Simulation summary

Compound & Symmetry & System & Functional & V/N [Å³ per atom] \\
\hline
BaPbZr$_2$O$_6$ & P4/mmm, No. 123 & -1.5% uniaxial strain along [110] & PET-OMAD-S (machine-learned potential) & 14.3 \\